First-principles data

## In2Ba2Sb3 [C2/m]
r2SCAN+rVV10 results
density of states at the Fermi level with spin-orbit coupling: 0.17 per eV per atom

## Zr6PTe2 [P-62m]
DFT (r2SCAN) results
density of states at the Fermi level with spin-orbit coupling: 1.06 per eV per atom